Computed values

orthorhombic LiSrBi [Pnma] by r2SCAN and r2SCAN+rVV10 => static ε<sub>r</sub> 17.7
triclinic Y<sub>3</sub>TaO<sub>7</sub> [P-1] by r2SCAN => static ε<sub>r</sub> 25.7
ScTaCo2Sb2 [Pmn21] by r2SCAN => static ε<sub>r</sub> 25.5
monoclinic Rb<sub>3</sub>CoF<sub>6</sub> (rubidium hexafluorocobaltate(III)) [C2/m] by r2SCAN+U and HSE06 => static ε<sub>r</sub> 7.0
orthorhombic BaAlF<sub>5</sub> (barium pentafluoroaluminate) [P2<sub>1</sub>2<sub>1</sub>2<sub>1</sub>] by r2SCAN => static ε<sub>r</sub> 8.3
cubic Co<sub>3</sub>FeS<sub>4</sub> [P-43m] by r2SCAN+U and HSE06 => static ε<sub>r</sub> 9.8
monoclinic Pr<sub>2</sub>Br<sub>5</sub> [P2<sub>1</sub>/m] by r2SCAN+rVV10 and PBEsol => static ε<sub>r</sub> 10.2
MgMn2O4 [I41/amd] by r2SCAN+U and HSE06 => static ε<sub>r</sub> 10.1
monoclinic CeZrF<sub>7</sub> [P2<sub>1</sub>] by r2SCAN+U and HSE06 => static ε<sub>r</sub> 8.5
Ca3Al2O6 [I4/mmm] by r2SCAN => static ε<sub>r</sub> 15.5 [lab value: Ca3Al2O6 (Pa-3): static permittivity 14.5 (ceramic, microwave frequency, sintered at 1425 C)]
orthorhombic Ag<sub>2</sub>CdSiSe<sub>2</sub>S<sub>2</sub> [Fmm2] by r2SCAN => static ε<sub>r</sub> 9.7
monoclinic Ag<sub>3</sub>FeV<sub>2</sub>O<sub>8</sub> [C2/c] by r2SCAN+U and HSE06 => static ε<sub>r</sub> 14.8
orthorhombic Ti<sub>2</sub>VO<sub>6</sub> [Pnnm] by r2SCAN+U and HSE06 => static ε<sub>r</sub> 160.0
tetragonal ZnGaAlSe<sub>4</sub> [I-4] by r2SCAN => static ε<sub>r</sub> 9.1
Nd2US5 [Pnma] by r2SCAN+U and PBEsol+U => static ε<sub>r</sub> 20.3
BiAs2S4 [P1] by r2SCAN and r2SCAN+rVV10 => static ε<sub>r</sub> 26.4